r²SCAN run on ZnHg3Se2Te2 (R3m, #160) finished: V/N = 31 Å^3/atom